Calculated properties

| Compound | Method | Remark | Ru-C distance in the transition state (breaking bond) [Å] | C-H distance in the transition state (forming bond) [Å] | Magnitude of the transition state's imaginary frequency (rigid slab) [cm-1] | Net Bader charge on the adsorbate in the transition state [e] | Zero-point correction to the forward barrier [eV] |
|---|---|---|---|---|---|---|---|
| step in which adsorbed Ru(CH2CHCH2)2 and adsorbed H react to give adsorbed Ru(CH2CHCH2) and adsorbed CH3CHCH2 on Ru(0001) | rev-vdW-DF2 | the barrier may be far too high, as the path may not begin at the reactant's lowest pose | 2.37 | 1.48 | 930 | -0.24 | 0.06 |